Relaxed structures from a DFT study of interstitial H near the interface of pseudomorphic Al0.5Ga0.5N on GaN(0001)

They can include metastable forms and reference structures, such as a clean host or a free molecule. Learned potentials proposed many of the starting structures, and made any amorphous part.

A periodic cell (Al40Ga120HN160, charge +1), relaxed in r2SCAN:
321
Lattice="12.7344 0 0 0 11.0283 0 0 0 25.6158" pbc="T T T"
N -0.001 1.838 0.73
N 3.18 1.835 0.688
N 6.367 1.837 0.733
N 9.547 1.835 0.683
N 1.588 4.593 0.688
N 4.775 4.595 0.733
N 7.956 4.594 0.686
N 11.142 4.595 0.729
N 6.362 7.349 0.684
N 3.183 7.352 0.733
N 9.549 7.351 0.727
N 12.729 7.35 0.685
N 1.59 10.11 0.733
N 4.773 10.107 0.687
N 7.958 10.107 0.727
N 11.138 10.107 0.682
Ga 4.769 0.914 1.349
Ga 11.135 0.914 1.343
Ga 3.176 3.671 1.348
Ga 9.544 3.671 1.345
Ga 1.583 6.429 1.347
Ga 7.952 6.429 1.346
Ga 6.36 9.185 1.347
Ga 12.725 9.186 1.346
Ga 1.594 0.922 1.359
Ga 7.964 0.919 1.357
Ga 0.002 3.678 1.358
Ga 6.372 3.678 1.358
Ga 4.779 6.435 1.36
Ga 11.144 6.435 1.356
Ga 3.187 9.193 1.359
Ga 9.554 9.191 1.355
N 1.592 0.92 3.309
N 4.772 0.917 3.302
N 7.96 0.919 3.307
N 11.14 0.917 3.299
N 0.001 3.676 3.308
N 3.181 3.674 3.302
N 6.368 3.676 3.308
N 9.548 3.674 3.3
N 1.588 6.432 3.302
N 4.776 6.434 3.309
N 7.956 6.431 3.3
N 11.143 6.434 3.307
N 3.184 9.191 3.309
N 6.364 9.188 3.301
N 9.551 9.19 3.306
N 12.731 9.188 3.301
Ga 3.183 1.838 3.942
Ga 6.366 1.837 3.938
Ga 9.551 1.838 3.94
Ga 12.732 1.837 3.938
Ga 1.591 4.595 3.942
Ga 4.774 4.594 3.939
Ga 7.96 4.595 3.941
Ga 11.141 4.594 3.937
Ga -0.001 7.352 3.941
Ga 3.181 7.351 3.939
Ga 6.367 7.352 3.942
Ga 9.549 7.351 3.937
Ga 1.589 10.108 3.938
Ga 4.775 10.109 3.942
Ga 7.958 10.108 3.937
Ga 11.142 10.109 3.94
N 0 1.838 5.894
N 3.184 1.838 5.897
N 6.367 1.838 5.894
N 9.551 1.838 5.895
N 1.592 4.595 5.897
N 4.775 4.595 5.895
N 7.96 4.595 5.896
N 11.142 4.595 5.893
N 0 7.352 5.896
N 3.183 7.352 5.895
N 6.367 7.352 5.897
N 9.551 7.352 5.893
N 1.591 10.109 5.894
N 4.776 10.109 5.897
N 7.959 10.109 5.894
N 11.143 10.109 5.895
Ga 1.591 0.919 6.527
Ga 4.776 0.919 6.527
Ga 7.959 0.919 6.526
Ga 11.143 0.919 6.527
Ga -0.001 3.676 6.527
Ga 3.184 3.676 6.528
Ga 6.367 3.676 6.527
Ga 9.552 3.676 6.527
Ga 1.592 6.433 6.528
Ga 4.775 6.433 6.528
Ga 7.96 6.433 6.527
Ga 11.142 6.433 6.527
Ga 0 9.19 6.527
Ga 3.183 9.19 6.528
Ga 6.368 9.19 6.528
Ga 9.551 9.19 6.526
N 1.592 0.919 8.486
N 4.776 0.92 8.483
N 7.96 0.919 8.485
N 11.144 0.919 8.484
N 0.001 3.676 8.486
N 3.185 3.677 8.485
N 6.368 3.676 8.487
N 9.553 3.676 8.483
N 1.593 6.434 8.485
N 4.776 6.433 8.488
N 7.96 6.434 8.484
N 11.144 6.433 8.486
N 0.001 9.191 8.484
N 3.184 9.19 8.487
N 6.369 9.191 8.485
N 9.552 9.191 8.485
Ga 0 1.838 9.116
Ga 3.185 1.839 9.113
Ga 6.368 1.837 9.115
Ga 9.553 1.839 9.113
Ga 1.593 4.596 9.113
Ga 4.776 4.595 9.117
Ga 7.962 4.595 9.112
Ga 11.143 4.595 9.116
Ga 0.002 7.354 9.113
Ga 3.183 7.352 9.117
Ga 6.37 7.353 9.113
Ga 9.552 7.352 9.115
Ga 1.591 10.11 9.116
Ga 4.777 10.111 9.112
Ga 7.96 10.109 9.114
Ga 11.145 10.111 9.113
N -0.001 1.838 11.078
N 3.187 1.84 11.072
N 6.367 1.836 11.076
N 9.556 1.84 11.071
N 1.596 4.597 11.072
N 4.776 4.595 11.081
N 7.965 4.596 11.07
N 11.143 4.595 11.078
N 0.004 7.355 11.072
N 3.184 7.352 11.081
N 6.372 7.354 11.074
N 9.552 7.352 11.076
N 1.59 10.11 11.077
N 4.779 10.113 11.07
N 7.96 10.109 11.075
N 11.147 10.112 11.072
Ga 1.594 0.922 11.699
Ga 4.775 0.92 11.707
Ga 7.964 0.921 11.697
Ga 11.143 0.919 11.71
Ga 0.003 3.678 11.7
Ga 3.182 3.675 11.706
Ga 6.374 3.676 11.694
Ga 9.553 3.675 11.709
Ga 1.59 6.432 11.707
Ga 4.78 6.436 11.698
Ga 7.963 6.431 11.703
Ga 11.147 6.435 11.698
Ga -0.001 9.19 11.709
Ga 3.186 9.195 11.695
Ga 6.368 9.194 11.703
Ga 9.555 9.192 11.698
N 1.625 0.941 13.657
N 4.747 0.904 13.68
N 7.995 0.939 13.655
N 11.115 0.902 13.681
N 0.036 3.697 13.658
N 3.154 3.659 13.68
N 6.406 3.693 13.653
N 9.525 3.659 13.68
N 1.562 6.417 13.681
N 7.937 6.414 13.675
N 4.813 6.455 13.666
N 11.178 6.452 13.657
N 3.216 9.215 13.654
N 6.34 9.179 13.675
N 9.586 9.209 13.656
N 12.705 9.174 13.681
Ga 4.782 4.586 14.247
Ga 3.179 7.362 14.248
Al 6.386 7.362 14.231
Ga 0.002 1.842 14.267
Al 3.186 1.838 14.254
Ga 6.374 1.836 14.263
Al 9.556 1.839 14.256
Al 1.595 4.597 14.256
Al 7.967 4.595 14.251
Ga 11.148 4.597 14.267
Al 0.001 7.355 14.255
Ga 9.559 7.354 14.264
Ga 1.591 10.115 14.265
Al 4.779 10.114 14.251
Ga 7.966 10.113 14.263
Al 11.145 10.112 14.256
N 6.363 7.348 16.136
N 3.155 1.823 16.157
N 9.521 1.819 16.155
N 0.031 1.86 16.231
N 6.401 1.854 16.229
N 1.568 4.582 16.162
N 4.816 4.615 16.221
N 7.933 4.575 16.153
N 11.178 4.613 16.231
N 12.706 7.336 16.158
N 3.22 7.377 16.222
N 9.585 7.369 16.23
N 1.621 10.132 16.23
N 4.744 10.094 16.153
N 7.992 10.127 16.229
N 11.111 10.091 16.156
Al 4.814 6.455 16.65
Al 1.594 0.927 16.788
Ga 4.773 0.918 16.793
Al 7.97 0.92 16.788
Ga 11.138 0.916 16.797
Al 0.008 3.681 16.793
Ga 3.184 3.67 16.784
Al 6.383 3.673 16.779
Ga 9.552 3.669 16.795
Ga 1.584 6.437 16.785
Ga 7.966 6.424 16.785
Al 11.149 6.434 16.791
Al 3.187 9.204 16.78
Ga 6.364 9.198 16.785
Al 9.557 9.192 16.79
Ga 12.726 9.191 16.796
H 3.861 5.905 18.433
N 4.734 6.41 18.63
N 8 0.92 18.686
N 1.622 0.955 18.685
N 0.044 3.705 18.691
N 6.432 3.667 18.683
N 11.169 6.45 18.688
N 9.58 9.202 18.687
N 3.205 9.25 18.683
N 4.746 0.904 18.759
N 11.112 0.899 18.759
N 3.171 3.671 18.763
N 9.525 3.652 18.758
N 1.574 6.427 18.763
N 7.897 6.404 18.751
N 6.311 9.149 18.751
N 12.699 9.173 18.76
Al 3.174 1.828 19.331
Ga 6.395 1.807 19.336
Al 9.55 1.828 19.331
Ga 0 1.85 19.333
Al 1.586 4.594 19.345
Al 7.971 4.582 19.334
Ga 11.152 4.597 19.333
Al 6.37 7.352 19.333
Ga 9.55 7.353 19.33
Al 12.71 7.352 19.33
Ga 1.571 10.147 19.335
Al 4.769 10.119 19.334
Ga 7.965 10.098 19.33
Al 11.131 10.106 19.33
Ga 4.847 4.429 19.414
Ga 3.071 7.496 19.414
N 3.146 1.818 21.221
N 9.511 1.812 21.221
N 1.557 4.576 21.229
N 7.921 4.568 21.222
N 6.307 7.317 21.202
N 12.693 7.33 21.22
N 4.733 10.088 21.222
N 11.1 10.085 21.221
N 0.028 1.857 21.292
N 6.399 1.851 21.294
N 4.813 4.6 21.318
N 11.172 4.611 21.292
N 3.205 7.381 21.317
N 9.57 7.364 21.287
N 1.618 10.13 21.293
N 7.98 10.117 21.288
Al 1.59 0.924 21.873
Ga 4.765 0.915 21.874
Al 7.964 0.913 21.87
Ga 11.13 0.91 21.868
Ga 3.159 3.66 21.888
Al 6.39 3.665 21.894
Ga 9.544 3.664 21.869
Al 12.733 3.676 21.872
Ga 1.561 6.422 21.887
Al 4.771 6.431 21.881
Ga 7.943 6.419 21.867
Al 11.138 6.432 21.868
Al 3.182 9.214 21.894
Ga 6.349 9.182 21.867
Al 9.55 9.188 21.867
Ga 12.717 9.185 21.87
N 1.626 0.94 23.762
N 4.739 0.897 23.825
N 7.992 0.934 23.76
N 11.106 0.897 23.822
N 0.034 3.696 23.762
N 3.146 3.654 23.832
N 6.404 3.692 23.773
N 9.514 3.654 23.823
N 1.553 6.412 23.831
N 7.916 6.411 23.818
N 4.805 6.45 23.762
N 11.174 6.453 23.758
N 3.215 9.213 23.773
N 6.327 9.164 23.818
N 9.582 9.208 23.757
N 12.697 9.169 23.823
Ga 0.001 1.84 24.399
Al 3.178 1.832 24.412
Ga 6.373 1.834 24.405
Al 9.546 1.833 24.404
Al 1.583 4.591 24.413
Ga 4.779 4.594 24.407
Al 7.957 4.592 24.41
Ga 11.145 4.597 24.398
Al 6.36 7.347 24.409
Ga 3.184 7.355 24.406
Ga 9.551 7.354 24.396
Al 12.724 7.351 24.409
Ga 1.589 10.114 24.404
Al 4.771 10.107 24.411
Ga 7.961 10.107 24.397
Al 11.135 10.106 24.404

A periodic cell (Al40Ga120HN160, charge -1), relaxed in r2SCAN:
321
Lattice="12.7344 0 0 0 11.0283 0 0 0 25.6158" pbc="T T T"
N 0.004 1.838 0.727
N 3.185 1.836 0.684
N 6.371 1.839 0.728
N 9.551 1.836 0.683
N 1.593 4.593 0.681
N 4.78 4.595 0.729
N 7.959 4.593 0.684
N 11.146 4.595 0.727
N 0.001 7.35 0.681
N 3.189 7.353 0.728
N 6.368 7.351 0.684
N 9.555 7.353 0.728
N 1.596 10.109 0.73
N 4.777 10.108 0.683
N 7.963 10.11 0.729
N 11.143 10.107 0.685
Ga 1.599 0.921 1.347
Ga 4.773 0.915 1.336
Ga 7.966 0.921 1.349
Ga 11.14 0.915 1.335
Ga 0.008 3.678 1.345
Ga 3.181 3.672 1.335
Ga 6.375 3.678 1.349
Ga 9.548 3.672 1.335
Ga 1.589 6.429 1.333
Ga 4.783 6.436 1.348
Ga 7.956 6.429 1.335
Ga 11.15 6.435 1.346
Ga 3.192 9.192 1.348
Ga 6.364 9.187 1.337
Ga 9.558 9.192 1.348
Ga 12.732 9.186 1.335
N 1.596 0.919 3.303
N 4.776 0.917 3.296
N 7.963 0.919 3.303
N 11.143 0.917 3.295
N 0.004 3.677 3.301
N 3.184 3.674 3.295
N 6.371 3.676 3.304
N 9.551 3.674 3.295
N 1.592 6.431 3.294
N 4.78 6.433 3.303
N 7.959 6.431 3.295
N 11.147 6.434 3.302
N 0.001 9.188 3.295
N 3.188 9.191 3.303
N 6.368 9.188 3.296
N 9.554 9.191 3.303
Ga 0.002 1.837 3.929
Ga 3.187 1.838 3.934
Ga 6.369 1.836 3.932
Ga 9.554 1.838 3.934
Ga 1.595 4.595 3.933
Ga 4.777 4.594 3.931
Ga 7.962 4.595 3.934
Ga 11.144 4.594 3.929
Ga 0.003 7.352 3.933
Ga 3.185 7.351 3.93
Ga 6.371 7.352 3.935
Ga 9.552 7.351 3.93
Ga 1.593 10.108 3.93
Ga 4.779 10.109 3.935
Ga 7.96 10.108 3.931
Ga 11.146 10.109 3.933
N 0.002 1.837 5.885
N 3.187 1.837 5.889
N 6.369 1.836 5.888
N 9.552 1.837 5.889
N 1.595 4.594 5.888
N 4.778 4.594 5.887
N 7.961 4.595 5.889
N 11.144 4.594 5.886
N 0.003 7.352 5.888
N 3.186 7.351 5.886
N 6.37 7.352 5.889
N 9.552 7.351 5.886
N 1.594 10.108 5.886
N 4.779 10.108 5.89
N 7.96 10.108 5.888
N 11.145 10.108 5.888
Ga 1.593 0.918 6.523
Ga 4.778 0.918 6.526
Ga 7.96 0.917 6.525
Ga 11.145 0.918 6.523
Ga 0.002 3.675 6.522
Ga 3.187 3.675 6.524
Ga 6.369 3.674 6.524
Ga 9.553 3.675 6.524
Ga 1.595 6.433 6.523
Ga 4.778 6.433 6.524
Ga 7.961 6.433 6.524
Ga 11.144 6.432 6.523
Ga 0.003 9.19 6.524
Ga 3.186 9.189 6.525
Ga 6.37 9.189 6.527
Ga 9.552 9.189 6.524
N 1.593 0.918 8.476
N 4.778 0.916 8.478
N 7.959 0.915 8.48
N 11.144 0.918 8.474
N 0.001 3.675 8.476
N 3.187 3.674 8.476
N 6.368 3.673 8.478
N 9.551 3.674 8.476
N 1.595 6.433 8.475
N 4.778 6.433 8.479
N 7.96 6.433 8.476
N 11.143 6.433 8.477
N 0.002 9.192 8.476
N 3.186 9.19 8.479
N 6.369 9.188 8.48
N 9.552 9.189 8.479
Ga 0.001 1.836 9.116
Ga 3.186 1.836 9.114
Ga 6.368 1.835 9.12
Ga 9.553 1.835 9.114
Ga 1.595 4.595 9.112
Ga 4.777 4.595 9.117
Ga 7.96 4.596 9.114
Ga 11.142 4.593 9.114
Ga 0.003 7.353 9.113
Ga 3.186 7.351 9.118
Ga 6.37 7.351 9.121
Ga 9.551 7.351 9.118
Ga 1.594 10.109 9.118
Ga 4.778 10.107 9.12
Ga 7.96 10.106 9.123
Ga 11.144 10.11 9.116
N -0.001 1.834 11.066
N 3.188 1.834 11.063
N 6.366 1.834 11.074
N 9.553 1.832 11.062
N 1.598 4.595 11.059
N 4.778 4.595 11.068
N 7.958 4.598 11.062
N 11.138 4.591 11.064
N 0.005 7.356 11.06
N 3.186 7.352 11.07
N 6.372 7.35 11.072
N 9.549 7.351 11.069
N 1.595 10.111 11.07
N 4.78 10.106 11.071
N 7.959 10.103 11.077
N 11.142 10.113 11.065
Ga 1.592 0.923 11.712
Ga 4.774 0.914 11.719
Ga 7.962 0.915 11.708
Ga 11.144 0.92 11.722
Ga 0.003 3.676 11.698
Ga 3.188 3.671 11.705
Ga 6.37 3.676 11.706
Ga 9.543 3.669 11.704
Ga 1.593 6.433 11.71
Ga 4.777 6.434 11.713
Ga 7.962 6.431 11.725
Ga 11.146 6.434 11.699
Ga 0 9.197 11.707
Ga 3.185 9.188 11.713
Ga 6.367 9.185 11.723
Ga 9.556 9.187 11.715
N 0.033 3.7 13.636
N 11.181 6.45 13.638
N 1.622 0.947 13.66
N 4.747 0.893 13.681
N 7.989 0.927 13.657
N 11.115 0.91 13.682
N 3.169 3.649 13.655
N 9.5 3.645 13.652
N 6.398 3.689 13.654
N 1.563 6.416 13.661
N 7.936 6.414 13.686
N 4.807 6.451 13.662
N 3.213 9.206 13.662
N 6.338 9.166 13.684
N 9.59 9.203 13.664
N 12.705 9.193 13.657
Al 1.608 4.589 14.24
Ga 11.127 4.585 14.249
Al 0.004 7.371 14.242
Al 3.187 1.838 14.266
Ga 6.37 1.833 14.28
Al 9.548 1.835 14.265
Ga 0.003 1.865 14.308
Ga 4.777 4.593 14.279
Al 7.958 4.591 14.265
Ga 3.174 7.346 14.304
Al 6.372 7.345 14.274
Ga 9.577 7.341 14.309
Ga 1.593 10.119 14.283
Al 4.775 10.101 14.271
Ga 7.966 10.099 14.285
Al 11.148 10.118 14.27
N 1.636 4.541 16.098
N 12.71 7.422 16.099
N 3.165 1.811 16.16
N 6.398 1.846 16.238
N 9.503 1.801 16.157
N 4.817 4.61 16.235
N 7.908 4.572 16.157
N 11.078 4.558 16.16
N 6.342 7.324 16.167
N 4.745 10.079 16.165
N 7.994 10.108 16.241
N 11.109 10.115 16.163
N 1.629 10.153 16.238
N 0.032 1.91 16.259
N 9.628 7.345 16.259
N 3.198 7.36 16.252
Ga 4.768 0.903 16.806
Al 7.965 0.905 16.802
Ga 11.148 0.944 16.806
Al 1.589 0.951 16.805
Ga 3.191 3.665 16.796
Al 6.371 3.676 16.802
Ga 9.517 3.655 16.791
Al 12.733 3.836 16.844
Ga 1.489 6.375 16.833
Al 4.77 6.435 16.802
Ga 7.981 6.426 16.806
Al 11.281 6.353 16.844
Al 3.179 9.182 16.803
Ga 6.362 9.173 16.808
Al 9.576 9.174 16.804
Ga 12.73 9.21 16.795
H 12.712 5.502 17.423
N 1.632 0.934 18.704
N 7.993 0.938 18.699
N 6.403 3.694 18.699
N 4.818 6.452 18.701
N 3.226 9.215 18.701
N 9.582 9.213 18.703
N 4.746 0.901 18.77
N 11.107 0.893 18.773
N 0.036 3.654 18.759
N 3.152 3.657 18.767
N 9.518 3.655 18.764
N 1.596 6.434 18.819
N 7.922 6.412 18.771
N 11.143 6.474 18.759
N 6.336 9.17 18.771
N 12.704 9.17 18.767
Ga 0.007 1.825 19.346
Al 3.178 1.836 19.334
Ga 6.376 1.842 19.333
Al 9.55 1.835 19.332
Al 1.584 4.596 19.345
Ga 4.781 4.6 19.332
Al 7.958 4.592 19.332
Ga 11.156 4.601 19.343
Al 6.365 7.345 19.333
Al 12.733 7.344 19.345
Ga 3.205 7.363 19.343
Ga 9.545 7.362 19.346
Ga 1.602 10.109 19.331
Al 4.773 10.108 19.334
Ga 7.968 10.114 19.334
Al 11.138 10.102 19.332
N 3.15 1.816 21.232
N 9.516 1.816 21.231
N 1.562 4.572 21.244
N 7.925 4.574 21.23
N 6.334 7.331 21.231
N 12.702 7.334 21.244
N 4.744 10.09 21.231
N 11.107 10.085 21.232
N 0.032 1.842 21.319
N 6.4 1.856 21.3
N 4.809 4.613 21.302
N 11.172 4.61 21.315
N 3.228 7.375 21.316
N 9.573 7.375 21.318
N 1.627 10.124 21.302
N 7.99 10.129 21.302
Al 1.599 0.917 21.869
Ga 4.769 0.914 21.863
Al 7.964 0.922 21.865
Ga 11.134 0.909 21.867
Al 0.005 3.672 21.864
Ga 3.178 3.67 21.866
Al 6.373 3.679 21.864
Ga 9.543 3.669 21.865
Ga 1.59 6.431 21.861
Al 4.784 6.436 21.869
Ga 7.95 6.427 21.868
Al 11.144 6.437 21.864
Al 3.192 9.193 21.869
Ga 6.361 9.184 21.863
Al 9.554 9.193 21.87
Ga 12.728 9.186 21.865
N 1.633 0.938 23.768
N 4.744 0.899 23.827
N 7.996 0.94 23.764
N 11.108 0.897 23.831
N 0.038 3.695 23.765
N 3.154 3.654 23.83
N 6.405 3.696 23.763
N 9.516 3.654 23.83
N 1.561 6.413 23.829
N 7.925 6.411 23.831
N 4.816 6.452 23.768
N 11.18 6.454 23.765
N 3.223 9.213 23.768
N 6.335 9.169 23.828
N 9.588 9.213 23.768
N 12.702 9.172 23.83
Ga 0.007 1.84 24.387
Al 3.184 1.836 24.399
Ga 6.374 1.841 24.389
Al 9.55 1.836 24.399
Al 1.592 4.593 24.395
Ga 4.783 4.597 24.39
Al 7.958 4.592 24.399
Ga 11.15 4.597 24.386
Al 6.367 7.35 24.4
Al 0 7.35 24.395
Ga 3.191 7.354 24.388
Ga 9.557 7.354 24.388
Ga 1.599 10.111 24.391
Al 4.776 10.108 24.399
Ga 7.965 10.112 24.39
Al 11.142 10.107 24.4

A periodic cell (Al40Ga120HN160, charge -1), relaxed in r2SCAN:
321
Lattice="12.7344 0 0 0 11.0283 0 0 0 25.6158" pbc="T T T"
N -0.001 1.838 0.728
N 3.179 1.835 0.683
N 6.367 1.837 0.727
N 9.547 1.835 0.683
N 1.587 4.592 0.683
N 4.774 4.594 0.727
N 7.955 4.592 0.681
N 11.143 4.594 0.729
N 6.363 7.35 0.681
N 3.182 7.352 0.728
N 9.551 7.352 0.728
N 12.73 7.35 0.684
N 1.591 10.109 0.729
N 4.771 10.106 0.684
N 7.959 10.108 0.73
N 11.139 10.107 0.683
Ga 1.594 0.921 1.348
Ga 4.768 0.914 1.335
Ga 7.962 0.92 1.347
Ga 11.135 0.914 1.336
Ga 0.003 3.677 1.349
Ga 3.176 3.672 1.335
Ga 6.37 3.678 1.345
Ga 9.543 3.672 1.335
Ga 1.584 6.429 1.335
Ga 4.778 6.435 1.345
Ga 7.952 6.429 1.333
Ga 11.145 6.435 1.348
Ga 3.186 9.191 1.347
Ga 6.36 9.185 1.335
Ga 9.554 9.191 1.347
Ga 12.727 9.186 1.336
N 1.591 0.918 3.303
N 4.771 0.917 3.295
N 7.959 0.919 3.302
N 11.139 0.916 3.296
N -0.001 3.675 3.303
N 3.179 3.673 3.295
N 6.367 3.676 3.301
N 9.547 3.674 3.295
N 1.587 6.431 3.295
N 4.775 6.433 3.301
N 7.955 6.431 3.294
N 11.142 6.433 3.303
N 3.183 9.19 3.303
N 6.363 9.188 3.295
N 9.551 9.19 3.303
N 12.73 9.188 3.296
Ga 3.182 1.837 3.934
Ga 6.364 1.836 3.929
Ga 9.55 1.837 3.934
Ga 12.731 1.836 3.931
Ga 1.59 4.594 3.934
Ga 4.772 4.593 3.929
Ga 7.958 4.594 3.933
Ga 11.139 4.593 3.93
Ga 3.18 7.35 3.93
Ga 6.366 7.351 3.933
Ga 9.548 7.35 3.93
Ga 12.733 7.351 3.934
Ga 1.589 10.107 3.931
Ga 4.774 10.108 3.933
Ga 7.956 10.107 3.93
Ga 11.141 10.108 3.935
N 3.18 1.836 5.888
N 6.364 1.836 5.885
N 9.549 1.836 5.888
N 12.731 1.836 5.887
N 1.589 4.594 5.888
N 4.772 4.593 5.886
N 7.957 4.594 5.888
N 11.14 4.594 5.887
N 3.18 7.351 5.886
N 6.365 7.351 5.888
N 9.549 7.351 5.886
N 12.732 7.351 5.889
N 1.588 10.107 5.888
N 4.773 10.107 5.888
N 7.957 10.107 5.886
N 11.141 10.107 5.89
Ga 1.588 0.916 6.525
Ga 4.773 0.917 6.522
Ga 7.956 0.917 6.522
Ga 11.14 0.917 6.525
Ga 3.181 3.674 6.523
Ga 6.364 3.674 6.522
Ga 9.549 3.674 6.524
Ga 12.731 3.674 6.524
Ga 1.589 6.432 6.524
Ga 4.772 6.431 6.523
Ga 7.957 6.432 6.523
Ga 11.14 6.432 6.524
Ga 3.18 9.188 6.524
Ga 6.365 9.19 6.524
Ga 9.548 9.188 6.524
Ga 12.732 9.188 6.527
N 1.587 0.914 8.48
N 4.772 0.917 8.473
N 7.955 0.917 8.476
N 11.14 0.915 8.478
N 3.178 3.673 8.475
N 6.363 3.674 8.476
N 9.549 3.673 8.475
N 12.73 3.672 8.478
N 1.588 6.432 8.476
N 4.771 6.432 8.476
N 7.957 6.432 8.474
N 11.14 6.432 8.478
N 3.179 9.188 8.478
N 6.364 9.191 8.476
N 9.548 9.189 8.479
N 12.731 9.187 8.48
Ga 3.181 1.834 9.113
Ga 6.362 1.835 9.115
Ga 9.548 1.835 9.114
Ga 12.73 1.834 9.119
Ga 1.588 4.595 9.114
Ga 4.77 4.592 9.114
Ga 7.957 4.594 9.111
Ga 11.139 4.594 9.116
Ga 12.732 7.35 9.12
Ga 3.178 7.35 9.118
Ga 6.365 7.352 9.112
Ga 9.547 7.35 9.118
Ga 1.588 10.105 9.122
Ga 4.771 10.109 9.116
Ga 7.956 10.108 9.118
Ga 11.14 10.106 9.12
N 3.18 1.831 11.061
N 6.36 1.833 11.066
N 9.55 1.832 11.062
N 12.728 1.832 11.073
N 1.585 4.597 11.062
N 4.765 4.59 11.064
N 7.959 4.593 11.058
N 11.139 4.594 11.068
N -0.001 7.349 11.072
N 3.176 7.349 11.069
N 6.366 7.355 11.059
N 9.547 7.35 11.069
N 1.586 10.101 11.076
N 4.769 10.112 11.064
N 7.957 10.11 11.07
N 11.141 10.105 11.071
Ga 1.589 0.913 11.708
Ga 4.771 0.919 11.722
Ga 7.954 0.921 11.712
Ga 11.136 0.913 11.719
Ga 3.17 3.668 11.704
Ga 6.364 3.674 11.698
Ga 9.55 3.67 11.705
Ga 12.731 3.674 11.706
Ga 1.589 6.43 11.724
Ga 4.773 6.432 11.699
Ga 7.954 6.431 11.71
Ga 11.138 6.432 11.713
Ga 3.184 9.185 11.715
Ga 6.361 9.195 11.707
Ga 9.546 9.187 11.713
Ga 12.728 9.184 11.722
N 6.394 3.698 13.636
N 4.807 6.448 13.637
N 1.615 0.925 13.656
N 4.742 0.908 13.682
N 7.983 0.945 13.659
N 11.107 0.891 13.681
N 3.126 3.643 13.652
N 9.529 3.647 13.655
N 0.024 3.687 13.653
N 1.563 6.412 13.686
N 7.924 6.414 13.661
N 11.167 6.449 13.661
N 3.216 9.201 13.664
N 6.332 9.191 13.657
N 9.574 9.204 13.661
N 12.699 9.164 13.684
Ga 4.753 4.583 14.248
Al 7.968 4.587 14.24
Al 6.364 7.369 14.242
Al 3.174 1.833 14.264
Al 9.548 1.836 14.266
Ga 12.731 1.832 14.28
Ga 6.364 1.863 14.307
Al 1.584 4.589 14.264
Ga 11.138 4.591 14.279
Ga 3.203 7.339 14.309
Ga 9.535 7.344 14.303
Al 12.732 7.343 14.274
Ga 1.593 10.098 14.285
Al 4.774 10.116 14.27
Ga 7.953 10.117 14.282
Al 11.136 10.099 14.271
N 7.996 4.538 16.097
N 6.336 7.42 16.099
N 0.024 1.844 16.238
N 3.129 1.798 16.157
N 9.525 1.809 16.16
N 1.534 4.57 16.157
N 4.704 4.556 16.16
N 11.178 4.607 16.235
N 12.703 7.322 16.166
N 1.62 10.106 16.241
N 4.735 10.113 16.163
N 11.106 10.077 16.164
N 7.989 10.151 16.238
N 6.392 1.908 16.258
N 3.254 7.343 16.259
N 9.558 7.357 16.252
Al 1.591 0.903 16.802
Ga 4.774 0.942 16.806
Al 7.949 0.949 16.805
Ga 11.128 0.901 16.806
Ga 3.143 3.652 16.79
Ga 9.551 3.663 16.795
Al 12.731 3.674 16.802
Al 6.359 3.833 16.844
Ga 1.607 6.424 16.805
Al 4.907 6.351 16.844
Ga 7.85 6.372 16.833
Al 11.13 6.433 16.802
Al 3.202 9.172 16.804
Ga 6.356 9.208 16.795
Al 9.54 9.18 16.803
Ga 12.723 9.171 16.808
H 6.337 5.499 17.424
N 1.619 0.936 18.699
N 7.992 0.931 18.703
N 0.029 3.692 18.699
N 11.178 6.45 18.701
N 3.208 9.211 18.703
N 9.586 9.213 18.701
N 4.733 0.891 18.772
N 11.107 0.899 18.77
N 3.144 3.652 18.764
N 6.396 3.651 18.759
N 9.513 3.655 18.767
N 1.548 6.41 18.771
N 7.957 6.432 18.819
N 4.768 6.471 18.759
N 6.33 9.168 18.767
N 12.697 9.168 18.771
Ga 0.002 1.84 19.333
Al 3.176 1.833 19.332
Ga 6.368 1.822 19.347
Al 9.539 1.834 19.333
Al 1.584 4.59 19.332
Ga 4.782 4.599 19.343
Al 7.945 4.594 19.345
Ga 11.141 4.597 19.332
Al 6.359 7.342 19.345
Al 12.726 7.343 19.332
Ga 3.171 7.36 19.346
Ga 9.565 7.36 19.343
Ga 1.595 10.112 19.333
Al 4.764 10.1 19.332
Ga 7.963 10.107 19.331
Al 11.134 10.106 19.334
N 3.143 1.814 21.23
N 9.511 1.814 21.232
N 1.551 4.572 21.23
N 7.923 4.571 21.244
N 6.328 7.332 21.244
N 12.695 7.329 21.231
N 4.734 10.083 21.232
N 11.105 10.088 21.231
N 6.394 1.84 21.319
N 0.027 1.855 21.3
N 4.798 4.608 21.314
N 11.17 4.611 21.301
N 3.199 7.373 21.319
N 9.589 7.373 21.315
N 1.617 10.127 21.302
N 7.989 10.123 21.302
Al 1.591 0.92 21.865
Ga 4.761 0.907 21.867
Al 7.96 0.915 21.869
Ga 11.13 0.913 21.863
Al 0 3.677 21.864
Ga 3.17 3.668 21.865
Al 6.367 3.671 21.864
Ga 9.539 3.668 21.866
Ga 1.576 6.425 21.868
Al 4.771 6.435 21.864
Ga 7.951 6.429 21.861
Al 11.145 6.434 21.869
Al 3.181 9.192 21.87
Ga 6.355 9.184 21.865
Al 9.554 9.191 21.869
Ga 12.722 9.182 21.863
N 1.624 0.938 23.764
N 4.735 0.896 23.831
N 7.995 0.937 23.768
N 11.106 0.897 23.827
N 0.033 3.695 23.763
N 3.144 3.653 23.829
N 6.4 3.694 23.765
N 9.515 3.653 23.83
N 1.552 6.41 23.831
N 7.923 6.412 23.829
N 4.807 6.453 23.765
N 11.178 6.451 23.767
N 3.216 9.212 23.768
N 6.33 9.171 23.83
N 9.585 9.211 23.767
N 12.697 9.168 23.827
Ga 0.002 1.839 24.389
Al 3.177 1.834 24.399
Ga 6.369 1.838 24.387
Al 9.546 1.834 24.399
Al 1.585 4.591 24.399
Ga 4.777 4.596 24.386
Al 7.953 4.592 24.395
Ga 11.145 4.595 24.39
Al 6.362 7.349 24.395
Al 12.729 7.349 24.4
Ga 3.185 7.353 24.387
Ga 9.553 7.353 24.388
Ga 1.593 10.111 24.39
Al 4.769 10.106 24.4
Ga 7.961 10.11 24.391
Al 11.138 10.106 24.398
